First-principles data

Task: estimate the r2SCAN+U result for Sr16Cu7FeO28 [P1].
Answer: E_form -2.27 eV atom⁻¹